DFT results

| compound | symmetry | case | theory | remark | result |
|---|---|---|---|---|---|
| the C54 TiSi2(001) / 3 atomic planes of Ta-terminated rock-salt TaN(111) / bcc Mo(110) junction | - | listed from the bottom up, matched at 6:14:16 surface cells, strained by up to 2.5%, each crystal's close-packed rows turned from the last one's by 18° then 0°, with a the shortest axis and c the longest | r2SCAN | an idealized interface | areal net Bader charge density of the lower TiSi2 slab -2.1 e/nm²; areal Bader charge density of the TaN 4.2 e/nm²; electrons lost per unit area by the upper Mo (Bader analysis, negative if gained) -2.1 e/nm² |
| gas-phase dissociative electron attachment e⁻ + SiCl(NHMe) → Si(NHMe)⁻ + Cl | - | - | CCSD(T)//ωB97X-D3(BJ) | not checked against measurements; a ground state's spin is unsure | thermochemical reaction threshold ΔE(0 K) 4.42 eV |
| InGaZnO4 (space group R3m) with 1.56% H substitution on the O sublattice (7.7×10²⁰ cm⁻³) | - | crystal with Ga and Zn in separate layers, periodic array of neutral dopants, site beside 1 Ga and 3 Zn, at the undoped r2SCAN lattice, no spin-orbit coupling | r2SCAN | not checked against measurements | theoretical intrinsic band gap of the host material 1.746 eV |
| free pair of neutral molybdenum and tantalum atoms | - | lowest electronic state found, relative to the separate atoms | scalar-relativistic ωB97M-V | not checked against measurements; lacks spin-orbit coupling, which matters here | interatomic potential energy U(r) at r = 1.8 Å -0.776 eV; interatomic potential energy U(r) at r = 2 Å -2.343 eV |
| baddeleyite-type hafnia | - | N_O center, on the O site with 3 Hf neighbours at a mean 2.08 Å, net spin 0 μB at charge +5 and 1 μB at charge +4 | DD-r2SCAN | it has rearranged away from the named sites; an unsure charge correction; such values missed their lab check | structural relaxation energy of the q = +5 state from the atomic positions of the q = +4 state 1.41 eV; Huang–Rhys factor in charge state +5, starting from the geometry of charge state +4 36; effective phonon energy ħΩ in charge state +5, along the +5/+4 configuration coordinate 35 meV; structural relaxation energy of the q = +4 state from the atomic positions of the q = +5 state 1.52 eV; Huang–Rhys factor in charge state +4, starting from the geometry of charge state +5 36; effective phonon energy ħΩ in charge state +4, along the +5/+4 configuration coordinate 38 meV |
| alpha-quartz silicon dioxide | P3221, #154 | nearest-neighbor H_i–C_O pair, in its lowest form at each charge | r2SCAN | not checked against measurements | relaxation volume (charge state -1, electron reservoir at the VBM) 13.7 Å^3; relaxation volume of the defect with charge -1, electron chemical potential at the CBM -1.2 Å^3; strain derivative of the defect formation energy, dE_f/dε, for biaxial tension in the (001) plane, q = -1, E_F at the VBM -72 meV/%; rate of change of the formation energy with uniaxial-stress tensile strain along [100], q = -1, Fermi energy at the valence band edge, lowest value over orientations -48 meV/%; max. dE_f/dε over orientations (uniaxial stress ∥ [100], tensile ε > 0, q = -1, E_F = E_VBM) -21 meV/% |
| O-precovered Ru(0001) (0.25 ML, hcp sites, 2×2) | - | N atom (bonded to H and 2 C, and to Ru of the surface) of intact adsorbed HNMe2, coverage 0.99 per nm² | r2SCAN on r2SCAN+rVV10 geometries | - | ground-state QTAIM charge of N -1.14 e; QTAIM charge of N in the presence of the core hole, including the hole's charge -1.18 e; number of electrons gained by the adsorbate on core-hole formation from Bader analysis, which overestimates the charge transfer 0.38 |
| gas-phase reaction W(O)HCl3 → WOCl2 + HCl | - | - | r2SCAN-D4//PBE0-D3(BJ) | not checked against measurements; a ground state's spin is unsure | ΔrH(298 K) 179.0 kJ mol⁻¹ |
| cubic iridium(223) slab | Fm-3m, #225 | unreconstructed, vicinal to (111) | RPBE on rescaled PBEsol geometries | not checked against measurements | γ_surf 2.33 J/m² |
| pyridine adsorbed on Ge(100)-(2×1), with one OH and one H on each dimer, and every OH on the same side of the row | - | coverage 0.78 per nm², intact | RPBE-D3//r2SCAN+rVV10 | not checked against measurements | ΔE_ads (negative means binding) -0.64 eV |
| gaseous Nb4Cl16F4 in the saturated vapor over solid Nb4Cl16F4 | - | molecular crystal, space group P-1, 1 formula unit per primitive cell | r2SCAN-D4//rev-vdW-DF2 | the same calculation in rev-vdW-DF2 missed its lab check on differences between like compounds; melting and decomposition are ignored | mole fraction at the temperature giving a vapor pressure of 1 Torr 7.8e-05 |
| α-arsenic tritelluride | C2/m, #12 | C_i center | G0W0@r2SCAN + r2SCAN+rVV10 relaxation energies | a charge may not be stable; a lower state may be missing; spin-orbit coupling matters here, and is left out; not converged with the cell's size; not checked against measurements | transition level ε(+/2+) measured from the VBM 0.33 eV |